HSE06 run on diamond (C), substitutional Ag dopant (AgC), charge +2, spin 1/2, about C3v symmetry, nucleus: C with 4 C at 1.53 to 1.56 Å, 2.55 Å from the atom with the most spin, mean of 6 alike finished: isotropic HFCC for ¹³C = 5.67 MHz, anisotropic ¹³C HFC A_aniso (A∥ = A_iso + 2A_aniso) = 1.35 MHz, integrated spin magnetization in the atom's Voronoi volume = 0.009 electrons, local s-channel spin population (PAW-sphere projection) = 0.001 electrons, site-projected net spin of p character (PAW sphere) = 0.006 electrons
r²SCAN run on amorphous In-Ga-Zn-O (In:Ga:Zn = 2:1:2), O atom (bonded to 1 In, 1 Ga and 1 Zn; 2.80 Å from the defect) at an O vacancy (charge +2; the missing O was bonded to 1 In, 1 Ga and 1 Zn; nearest metals Zn at 2.7 Å, Zn at 2.7 Å, Ga at 2.8 Å, In at 3.1 Å and Ga at 3.6 Å) (remark: not checked against measurements; a learned potential made the glass; includes a lasting rearrangement of the glass; without the cell's charged background, about 0.2 eV higher per unit of positive charge; with the core hole its sign may differ) finished: O 1s binding energy shift without final-state effects, relative to the O average in the defect-free film = 0.41 eV, initial-state contribution to the O 1s binding energy shift, referenced to the same atom with no defect present = 0.34 eV
HSE06 run on missing As atom near the Al₂O₃/GaAs(001) interface, As-terminated on the GaAs side, 6.5 Å into the GaAs from interface 1, the upper As-terminated (001) face of GaAs against Al2O3, at a site bonded to 4 Ga (remark: one site in one model; not converged with the cell's size; this method missed its lab check) finished: trap energy ET − EV for the +1/-1 transition, with respect to the GaAs valence band = 0.70 eV, (+1/-1) charge transition level below the CBM of GaAs = 0.55 eV, Fermi level above the amorphous Al₂O₃ VBM at which charge states +1 and -1 have equal formation energy = 4.64 eV, (+1/-1) charge transition level below the CBM of amorphous Al₂O₃ = 0.80 eV
r²SCAN+rVV10 run on hydroxylated β-Ga2O3(010), with 5.8 terminal OH and 5.8 bridging OH per nm², surface O atom (bonded to 2 H and Ga; donating 2 H bonds to O; 0.5 Å below the adsorbate-free surface's top heavy atom) beside the adsorbed product of the step O-GaMe2* → O-Ga(CH2)* + CH4 (earlier: GaMe3 binds at O-H and loses Me as CH4), coverage 0.73 per nm² (remark: the product may have lower forms) finished: minimum O–H bond length = 0.98 Å, longest O–H bond length = 1.00 Å, bonded O–Ga distance = 2.11 Å, d_min(H···O) as H-bond donor = 1.65 Å
r²SCAN run on a-InGaZnO₄, In atom (with a share of the trapped electrons; neighbours O at 2.17, 2.18, 2.23 and 2.28 Å; nearest metal In at 2.90 Å; 1.86 Å from the defect) at an O vacancy holding one H (charge -1; as H on metal; the missing O was bonded to 2 In and 1 Zn; nearest metals In at 1.8 Å, In at 1.9 Å, Zn at 2.2 Å, Ga at 2.8 Å and Ga at 3.0 Å) (remark: such values missed their lab check, which had only other elements; a learned potential made the glass; the structure isn't a minimum in HSE06; it may ionize in a larger cell; metals trap two of the electrons, and in HSE06 such forms are almost never as stable as charge +1) finished: ¹¹⁵In nuclear quadrupole coupling constant (C_Q) = 309 MHz, quadrupolar asymmetry = 0.48
collision-limit rate theory on CCSD(T)//ωB97X-D3(BJ) run on gas-phase reaction RuH₂Cl₂ + H₂ → RuH₃Cl + HCl (remark: the same calculation in ωB97M-V missed its lab check on rates; no saddle was found, and the real rate may be far lower; a species has a lower, rearranged form; the pair may lose H2 instead; needs a change of spin, so may be far slower; a species is a high-lying singlet, not what would really form) finished: singlet-channel upper bound on log₁₀[k∞(100 °C)/(cm³ molecule⁻¹ s⁻¹)] = -23.0, singlet-channel upper bound on log₁₀[k∞(200 °C)/(cm³ molecule⁻¹ s⁻¹)] = -19.9, singlet-channel upper bound on log₁₀[k∞(300 °C)/(cm³ molecule⁻¹ s⁻¹)] = -17.8, singlet-channel upper bound on log₁₀[k∞(400 °C)/(cm³ molecule⁻¹ s⁻¹)] = -16.4
r²SCAN on HSE06 geometries run on diamond-cubic Ge in Fd-3m, Ru on Ge's site, at the measured lattice, charge -1, spin 1/2, about C3v symmetry, nucleus: Ru with 4 Ge at 2.34 to 2.37 Å, part of the defect and with the most spin (remark: not checked against measurements; sensitive to the k-mesh; rough, as it's sensitive to the k-mesh) finished: ¹⁰¹Ru nuclear quadrupole coupling constant e²qQ/h = -109 MHz
ωB97M-V/C-PCM//B3LYP-D4 run on the aqueous cleavage of the Si-Si bond of SiHF2-SiH3 (a cluster model of silicon) by acid hydrolysis with H3O⁺, 3 further explicit waters, etchant at 1 mol/L, associative path (remark: this method missed its lab check; probably too high, as the hydronium must stay beside the bond) finished: Gibbs energy of activation at 25 °C taken as the largest increase from the reactants or any preceding minimum = 182.1 kJ mol⁻¹, base-10 logarithm of the per-bond Eyring rate in s⁻¹ at 25 °C and an etchant concentration of 1 mol L⁻¹ = -19.1
r²SCAN+rVV10 run on CH₄ adsorbate on a clean NiO(100) substrate, intact molecule, surface coverage 0.73 nm^-2 (remark: no Hubbard U) finished: E_def(surface) = 0.01 eV, adsorbate distortion energy = 0.01 eV, interaction energy of the strained adsorbate and surface in the distortion/interaction analysis = -0.28 eV, adsorption energy contribution from nonlocal vdW correlation = -0.13 eV, zero-point energy change upon adsorption (ΔZPE) = 0.03 eV, largest harmonic wavenumber of the adsorbed species = 3148 cm^-1
CCSD(T)//ωB97X-D3(BJ) run on gas-phase dissociative ionization e⁻ + YCl2(NEt2) → YCl(NEt2)⁺ (rearranged) + Cl + 2 e⁻ (remark: not checked against measurements) finished: thermochemical threshold at 0 K = 10.91 eV
r²SCAN run on monoclinic HfO2 in P21/c, interstitial Ni, net spin 1 μB at charge +3 and 0 μB at charge +2 (remark: the host also self-traps holes; from an extrapolated curve; such barriers missed their lab check, and real ones can be far lower) finished: classical h⁺ capture barrier (CCD curve crossing, q_initial = +2) = 0.18 eV, Marcus hole-capture barrier, q = +2 = 0.19 eV
r²SCAN+rVV10//rev-vdW-DF2 run on the reaction CH3CH(CH3)OH* → CH3CH(CH3)O* + H* on Ir(111) precovered with 7.8 CO per nm², 1.03 nm² cell (remark: the same calculation in rev-vdW-DF2 missed its lab check on clean surfaces' barriers; the layer rearranges into a higher form than its reference, and a lower one may exist) finished: ETS − EIS, with the adsorbed reactant as initial state = 0.82 eV, ΔETS relative to the clean surface (gas-phase reference for both) = 0.37 eV
RPBE run on Cl at the coincidence interface of Ru(0001) with bcc Ta(110), one solute per 0.76 nm² of interface, lattice-matched at 6:5 surface cells with a 19.5° twist, mismatch strain of 0.2% and -1.8% taken up by Ta (remark: the same calculation in r2SCAN missed its lab check; an idealized interface, with no sites tried inside the Ta; the conductor would break within itself first) finished: Δ(2γ_int) per solute atom in the Rice-Wang model, solute on the Ta fracture surface (negative = embrittling) = -5.45 eV
rev-vdW-DF2 run on α-cristobalite SiO2(101) with 4.9 single silanols per nm², band of the torsion of OH bonded to Si (one mode per cell) at the reacting site before the step Hf-O-H* + SiCl4 → Hf-O-SiCl3* + HCl (earlier: HfCl4 binds at O-H and loses Cl as HCl, then H2O replaces the grafted group's Cl with OH, releasing HCl (three times)), 1.6 nm² cell (remark: such values missed their lab check in r2SCAN+rVV10) finished: harmonic normal-mode frequency = 798 cm^-1
ωB97X-D3(BJ) run on gaseous MoO(EtCp)2 finished: electric dipole moment = 2.46 D
PBE0-D3(BJ)/SMD//B3LYP-D4 with 12 explicit outer waters run on reaction of [TaO(OH)₃(H₂O)₂] with C₆H₆O₃ in water to give [Ta(C₆H₅O₃)(OH)₄] and 2 H₂O, ligand, in any protonation state: maltolate (remark: not checked against measurements, and ωB97M-V/SMD's mean absolute error on binding constants is 2.5 log units) finished: log Keq at 25 °C = 8.2
r²SCAN run on InP, Os dopant on an In site (OsIn), energetically preferred configuration in each charge state finished: relaxation volume of the defect with charge 0 = -16.2 Å³, lowest (most negative or least positive) strain derivative of the formation energy among defect orientations, (001) biaxial tension, q = 0 = 31 meV/%, biaxial strain coefficient of the defect formation energy ((001) plane, tensile positive), highest value over all orientations, charge state 0 = 78 meV/%, dE_f/dε for uniaxial stress ∥ [110] (ε > 0 in tension, q = 0, min. over orientations) = -10 meV/%, strain derivative of the defect formation energy for uniaxial stress along [110] (tensile strain positive), charge state 0, maximum over defect orientations = 42 meV/%
PBEsol ΔSCF on r²SCAN+rVV10 geometries run on hydroxylated rutile SnO₂(110) slab, 4.7 terminal OH and 4.7 μ-OH per nm², O atom (in HOZn; bonded to H and Zn; accepting an H bond from O) of the adsorbed product of the step O-ZnEt* + H2O → O-Zn(OH)* + C2H6 (earlier: ZnEt2 binds at O-H and loses Et as C2H6), surface coverage 0.78 nm⁻² (remark: not checked against measurements; the product may have lower forms) finished: O 1s binding energy shift relative to O bonded to 2 H in gas-phase H₂O = -3.57 eV
ωB97M-V/C-PCM//B3LYP-D4 run on the aqueous cleavage of the Zr-O bond of Zr(OH)3-OZr(OH)3 (a cluster model of ZrO2) by OH⁻, 1 further explicit water, etchant at 1 mol/L, hydrolysis (remark: this method missed its lab check; the metal has fewer neighbors than in many solids, so may react far more easily than its film; the metal may hold too few waters; with so few waters the barrier may be far off; ωB97M-V's barriers on metals are below measured ones; forms with a further bridge, which can be much lower, were left out) finished: Gibbs energy of activation at 25 °C taken as the largest increase from the reactants or any preceding minimum = 72.4 kJ mol⁻¹, base-10 logarithm of the per-bond Eyring rate in s⁻¹ at 25 °C and an etchant concentration of 1 mol L⁻¹ = 0.1
TASK on r²SCAN geometries run on ZnSe (F-43m) with 6.25% of the Zn atoms replaced by Al (1.4×10²¹ cm⁻³), non-SOC calculation, ordered array of neutral impurities, host at its undoped r2SCAN lattice constants (remark: not checked against measurements) finished: band velocity at EF normalised to the undoped value after correction for band folding by the dopant array = 1, Bloch character of the unfolded band at the Fermi energy = 98 %, projection of the band onto Al atoms at the Fermi surface = 3.7 %, band weight on replaced host atom (undoped, at FS) = 3.5 %
transition-state theory with Eckart tunneling on ωB97M-V//ωB97X-D3(BJ) run on the gas-phase protolysis MoF5 + HN(CH3)2 → Mo(N(CH3)2)F4 + HF (remark: this method missed its lab check on rates; overstated, as the saddle lies below the reactants) finished: log₁₀ of the second-order rate constant (cm³ molecule⁻¹ s⁻¹) in the infinite-pressure limit at 100 °C = -13.6, log₁₀ of the second-order rate constant (cm³ molecule⁻¹ s⁻¹) in the infinite-pressure limit at 200 °C = -13.9, log₁₀ of the second-order rate constant (cm³ molecule⁻¹ s⁻¹) in the infinite-pressure limit at 300 °C = -14.0, log₁₀ of the second-order rate constant (cm³ molecule⁻¹ s⁻¹) in the infinite-pressure limit at 400 °C = -14.1
r²SCAN molecular dynamics run on a-Al₂O₃ with F (reconstructed), one impact of a neutral 25 eV Ar atom, target at 0 K, bombarded at normal incidence, line of incidence 1.32 Å from F (0.7 Å above the surface) and 1.45 Å from Al (0.5 Å deep), depth zero at the highest host atom, negative on the vacuum side (remark: one trajectory, not a mean; a learned potential made the glass) finished: nearest-neighbor distance of the projectile at t = 1.2 fs = 3.22 Å, nearest-neighbor distance of the projectile at t = 7.1 fs = 2.64 Å, nearest-neighbor distance of the projectile at t = 13 fs = 2.13 Å, nearest-neighbor distance of the projectile at t = 19 fs = 1.81 Å, nearest-neighbor distance of the projectile at t = 25.5 fs = 1.95 Å, nearest-neighbor distance of the projectile at t = 32.5 fs = 1.94 Å
r²SCAN run on amorphous In-Ga-Zn oxide (In:Ga:Zn = 5:1:6), O atom (bonded to 2 In and 1 Ga at 1.82 to 2.16 Å), defect-free, quenched sample 7 (remark: such values missed their lab check; a learned potential made the glass) finished: ¹⁷O quadrupolar coupling constant C_Q = 5.66 MHz, quadrupolar asymmetry = 0.43
HSE06 run on ferroelectric LiNbO₃, Cu dopant on a Nb site (CuNb) (remark: this method missed its lab check on levels) finished: emission bandwidth at 300 K for electron capture by a center of charge -2 = 0.73 eV